First-principles data

r2SCAN meta-GGA gives the (10-10) face of NiAs-type vanadium phosphide (film thickness 13.4 Å) a surface energy σ of 1.8 J/m^2. revPBE gives the (111) surface of Cs2SnCl6 (Fm-3m) (17.3 Å film) (remark: doubtful: it includes the strain energy of another functional's geometry) a surface energy σ of -0.1 J/m^2. MACE-MPA-0+D3(BJ) (machine-learned potential) predicts that the (110) face of thortveitite-type magnesium pyroarsenate (C2/m) (film thickness 10.3 Å) (remark: doubtful: the cells may differ in a second way, such as a distortion that only some of them made, so their differences needn't come from the stated change) has a surface energy σ of 0.7 J/m^2. PET-MAD-S 1.6 (machine-learned potential) gives the (001) face of In (indium) (Fm-3m) (film thickness 9.6 Å) a surface energy σ of 0.4 J/m^2. Measurements on In (I4/mmm) find a mean surface energy of 0.63 J/m² (generally measured just below melting point). DFT (PBEsol) predicts that the (100) face of GaIn₂As₃ (Imm2) (film thickness 8.5 Å) (remark: doubtful: it includes the strain energy of another functional's geometry) has a surface energy σ of 0.6 J/m^2. DFT (PBE) gives the (0001) face of AlGaO₃ (R-3) (film thickness 17.9 Å) a surface energy σ of 0.9 J/m^2. DFT (PBEsol) gives the (100) face of Ag₂S (silver sulphide) (Cmcm) (film thickness 9.3 Å) a surface energy σ of 0.3 J/m^2. DFT (PBEsol) gives the (100) face of NbTiO₄ (I-4m2) (film thickness 7.8 Å) a surface energy σ of 0.7 J/m^2. DFT (PBE) gives the (010) surface of Cs6InAs3 (P21/m) (6.5 Å film) a surface energy σ of 0.1 J/m^2. DFT (PBE) predicts that the (10-10) surface of CuAl3 (P-3m1) (9.7 Å film) (remark: doubtful: it includes the strain energy of another functional's geometry) has a surface energy σ of 0.6 J/m^2. DFT (PBEsol) predicts that the (11-20) surface of MgCdSSe (P3m1) (8.3 Å film) has a surface energy σ of 0.4 J/m^2. DFT (PBE) predicts that the (11-20) face of RuMo (P-6m2) (film thickness 8.3 Å) has a surface energy σ of 2.6 J/m^2. PET-MAD-S 1.6 (machine-learned potential) predicts that the (100) face of NbTaCN (Imm2) (film thickness 6.0 Å) has a surface energy σ of 3.2 J/m^2. DFT (PBEsol) predicts that the (010) face of ordered Ga₀.₆Al₀.₄As₀.₄Sb₀.₆ (Cm) (film thickness 4.2 Å) has a surface energy σ of 0.5 J/m^2. r2SCAN meta-GGA gives the (010) surface of TaNbAsP (Imm2) (5.1 Å film) a surface energy σ of 2.7 J/m^2. PET-OMat-S (machine-learned potential) predicts that the (100) face of Rh2O3(II)-type indium(III) oxide (film thickness 4.0 Å) has a surface energy σ of 1.1 J/m^2. EAM (force field) gives the (11-20) face of Ru (ruthenium) (film thickness 8.2 Å) a surface energy σ of 3.2 J/m^2. PW91 predicts that the (001) face of ZnMg₂O₃ (Immm) (film thickness 18.1 Å) has a surface energy σ of 2.2 J/m^2. SevenNet-l3i5 (machine-learned potential) gives the (11-20) surface of La2NiSi3 (P-6m2) (8.1 Å film) a surface energy σ of 0.9 J/m^2. Stillinger-Weber (force field) predicts that the (100) face of Zn₃SSe₂ (Cmc2₁) (film thickness 11.7 Å) has a surface energy σ of 1.0 J/m^2. EAM (force field) gives the (110) face of Zr₂Cu (I4/mmm) (film thickness 9.0 Å) a surface energy σ of 1.3 J/m^2. DFT (PBE) predicts that the (110) face of Rh (rhodium metal) (film thickness 5.3 Å) (remark: doubtful: it includes the strain energy of another functional's geometry) has a surface energy σ of 2.5 J/m^2. DFT (PBEsol) predicts that the (110) face of CsCl-type MnNi (film thickness 6.1 Å) has a surface energy σ of 2.1 J/m^2. DFT-LDA predicts that the (110) surface of NiMg (Pm-3m) (10.6 Å film) has a surface energy σ of 1.4 J/m^2.